Computed values

With r2SCAN, we obtain for the intermetallic MgRhGa (011̄2) surface (space group P3̄m1, No. 164) a surface energy σ of 0.99 J/m².

Calculations on the (001) surface of Mn2TeS (space group Pmn21) with r2SCAN+rVV10 yield a surface energy σ of 0.41 J/m².

With r2SCAN+rVV10, we obtain for the ordered ZnTe₀.₈S₀.₂ (152) surface (space group Imm2, No. 44) a surface energy σ of 0.45 J/m².

With r2SCAN, we obtain for the (110) facet of lanthanum tungsten oxide La₂W₂O₉ (space group I2₁3, No. 199) a surface energy σ of 0.66 J/m².

Calculations on the intermetallic ScCuBe₄ (010) surface (space group Cmmm, No. 65) with PBEsol yield a surface energy σ of 2.13 J/m².

Calculations on the ThBiNSe₂ (001) surface (space group P4/nmm, No. 129) with r2SCAN yield a surface energy σ of 0.14 J/m².

With r2SCAN+rVV10, we obtain for the (111) facet of strontium gold antimonide Sr₂AuSb (space group Fm3̄m, No. 225) a surface energy σ of 0.65 J/m².

Calculations on the (101) surface of Hf7Cu10 (space group Cmce) with r2SCAN yield a surface energy σ of 2.11 J/m².

Calculations on the (100) facet of calcium yttrium nitride CaY₇N₈ (space group Fm3̄m, No. 225) with r2SCAN yield a surface energy σ of 1.08 J/m².

Calculations on the (111) facet of magnesium palladium arsenide MgPdAs (space group F4̄3m, No. 216) with PBEsol yield a surface energy σ of 0.92 J/m².

Calculations on the AlBe₃PSe₃ (100) surface (space group Pmn2₁, No. 31) with r2SCAN yield a surface energy σ of 0.68 J/m².

With r2SCAN, we obtain for the AlCa₂SbO₆ (100) surface (space group P2₁/c, No. 14) a surface energy σ of 1.62 J/m².

With r2SCAN, we obtain for the intermetallic Ti₃W (110) surface (space group Fm3̄m, No. 225) a surface energy σ of 2.06 J/m².

With r2SCAN, we obtain for the (101) surface of CaCuNiO4 (space group Pnma) a surface energy σ of 1.17 J/m².

Calculations on the (001) surface of K4Te3S3 (space group P1) with r2SCAN+rVV10 yield a surface energy σ of 0.30 J/m².

Calculations on the AlCaSrGeO₆ (211) surface (space group F4̄3m, No. 216) with r2SCAN+rVV10 yield a surface energy σ of 1.55 J/m².

With r2SCAN, we obtain for the ordered BaSn₁.₅Ge₁.₅ (101̄0) surface (space group P6̄m2, No. 187) a surface energy σ of 0.43 J/m².

With r2SCAN, we obtain for the beta-yttrium sulfide fluoride (101̄1) surface a surface energy σ of 0.84 J/m².

Calculations on the CaSb₂S₄ (101̄) surface (space group C2/m, No. 12) with r2SCAN+rVV10 yield a surface energy σ of 0.24 J/m².

Calculations on the intermetallic ZrRhIn (101̄1) surface (space group P6̄2m, No. 189) with r2SCAN yield a surface energy σ of 1.58 J/m².

Calculations on the intermetallic Os₂TiAl (110) surface (space group Fm3̄m, No. 225) with PBEsol yield a surface energy σ of 2.85 J/m².

With r2SCAN+D4, we obtain for the mitrofanovite Pt₃Te₄ (0001) surface (space group R3̄m, No. 166) a surface energy σ of 0.29 J/m².

With r2SCAN, we obtain for the W₆BaBr₃Cl₁₁ (101) surface (space group P1, No. 1) a surface energy σ of 0.12 J/m².

With r2SCAN, we obtain for the (0001) surface of SnGe (space group R-3m) a surface energy σ of 0.82 J/m².

With r2SCAN+rVV10, we obtain for the (331) facet of lithium beryllium antimonide LiBeSb (space group F4̄3m, No. 216) a surface energy σ of 0.95 J/m².

With r2SCAN+rVV10, we obtain for the In₄GeTe₅ (211) surface (space group I4/m, No. 87) a surface energy σ of 0.42 J/m².

Calculations on the (001) surface of ScHf4NbTc2O (space group P4/mmm) with r2SCAN yield a surface energy σ of 1.37 J/m².

With r2SCAN+rVV10, we obtain for the (3̄21) facet of lithium aluminum germanide LiAlGe₆ (space group P1̄, No. 2) a surface energy σ of 1.10 J/m².

Calculations on the (110) facet of magnesium iridium oxide MgIr₂O₄ (space group Fd3̄m, No. 227) with r2SCAN yield a surface energy σ of 1.50 J/m².

With r2SCAN, we obtain for the Ge₃Te₄S₂ (011) surface (space group Fdd2, No. 43) a surface energy σ of 0.19 J/m².

Calculations on the (001) facet of copper indium telluride CuIn₅Te₈ (space group I4̄m2, No. 119) with r2SCAN+rVV10 (remark: may be polar) yield a surface energy σ of 0.44 J/m².

Calculations on the (112̄0) facet of palladium platinum telluride PdPt₂Te₃ (space group P6₃/mmc, No. 194) with r2SCAN+rVV10 yield a surface energy σ of 0.71 J/m².